Calculated properties

Ca3Pd [Pnma], r2SCAN-optimized geometry with lattice parameters c < a < b | LAK | average carrier speed at the Fermi level 4.23 ×10⁵ m/s
2H-MoTe2 [P63/mmc], Al on Mo's site | r2SCAN+rVV10 with HSE06 band edges (remark: a charge may not be stable; this method missed its lab check on levels) | zero-phonon line energy E_ZPL for capture of an electron by the defect with charge 0 0.70 eV | lattice relaxation energy for electron capture by the 0 charge state 0.18 eV | mean phonon energy ħω for electron capture at q = 0 16 meV | lower limit of the Huang-Rhys parameter for electron capture at q = 0 11.0 | classical barrier height Eb for radiationless electron capture at defect charge 0 0.38 eV | PL FWHM (300 K, electron capture, initial charge 0) 0.23 eV
Al(hfac)I2 adsorbed on Al-terminated θ-CuAl2(001), hfac: hexafluoroacetylacetonate | detailed balance with unit sticking on RPBE//rev-vdW-DF2 (remark: the same calculation in rev-vdW-DF2 missed its lab check on binding energies; an adsorbate has partly split; some starts fell apart, so it may be short-lived) | log10 of the desorption rate constant in s⁻¹ at 200 °C 8.3 | log10 of the desorption rate constant in s⁻¹ at 300 °C 10.2 | log10 of the desorption rate constant in s⁻¹ at 400 °C 11.4
cubic Y2O3 [Ia-3], Ni-for-Y substitution (Ni_Y), site 8a, first coordination shell 6 × O, average site–O distance 2.28 Å | HSE06 (remark: this charge state isn't settled) | shortest Ni–O bond length, q = +3 1.84 angstrom | Ni displacement from the ideal lattice site, charge state +3 0.29 angstrom | shortest Ni–O bond length, q = +1 1.97 angstrom | Ni displacement from the ideal lattice site, charge state +1 0.00 angstrom | shortest Ni–O bond length, q = 0 2.01 angstrom | Ni displacement from the ideal lattice site, charge state 0 0.01 angstrom
layer-ordered wurtzite ZnO with Mg on 25% of cation sites, all in every second (0001) cation layer, no applied stress or strain, modeled with a Zn36Mg12O48 cell | HSE06 (remark: not checked against measurements) | electromechanical coupling coefficient k_t² 9.9 %
amorphous In-Ga-Zn oxide (In:Ga:Zn = 1:2:1), Zn atom (neighbours O at 1.90, 1.94 and 2.00 Å; nearest metal Ga at 2.85 Å; 1.85 Å from the defect) with the most spin in its sphere at an O vacancy (charge +1; the missing O was bonded to 1 Ga and 3 Zn; nearest metals Zn at 1.8 Å, Zn at 1.8 Å, Zn at 2.1 Å, Ga at 2.7 Å and In at 3.5 Å) | r2SCAN (remark: not checked against measurements; a learned potential made the glass; it may ionize in a larger cell; the isotropic part lacks core polarization; this form is never the stable one in HSE06) | A_iso(⁶⁷Zn) 254 MHz | smallest-magnitude principal value of the ⁶⁷Zn hyperfine tensor 244 MHz | ⁶⁷Zn hyperfine principal value (intermediate in magnitude) 248 MHz | zinc-67 principal hyperfine parameter A of largest magnitude 271 MHz
Mn_5 adsorbed on NH-for-N substituted TiN(111) (the next N layer fully replaced by NH), no reaction with the surface | r2SCAN+rVV10 (remark: this method missed its lab check; a larger cell may hold a lower, longer shape; rests on an intact structure that is metastable against reacting with the surface; an idealized termination) | energy of the heaped or upright form less the flat-lying form -0.07 eV
gaseous HfI(NMe2)2, name: bis(dimethylamido)iodohafnium | ωB97M-V without VV10//ωB97X-D3(BJ) | molecular dipole moment 3.25 D
SiO2/4H-SiC (polar faces), C atom (bonded to 4 Si at 1.88 Å; 6.4 Å into the 4H-SiC from the interface at the Si face (0001) of 4H-SiC) in a stack | HSE06 (remark: one small model of the interface) | ground-state IAO charge of C -1.06 e
acetylacetone (enol) adsorbed on bare monoclinic WO3(001), 0.92 intact molecules per nm² | r2SCAN+rVV10 | E_def(surface) 0.30 eV | adsorbate contribution to the deformation energy 0.12 eV | ΔE_int of the deformed adsorbate and slab -1.84 eV | non-local van der Waals contribution to the adsorption energy -0.46 eV
Al3Nb [I4/mmm], Cu-for-Al substitution (Cu_Al), Wyckoff position 2b (Al), D0_22 phase | RPBE + defect scattering theory (remark: not checked against measurements; only the initial slope, as a whole at.% may add far less; may not be converged with the cell's size) | Δρ0,avg/c in the dilute limit 81.9 μΩ cm per at.%
CO2 adsorbed on Si0.5Ge0.5(100)-(2×1), with one H on each dimer atom, coverage 0.82 per nm², intact | r2SCAN+rVV10 (remark: not checked against measurements; one random arrangement of the alloy) | ΔE_ads (negative means binding) -0.19 eV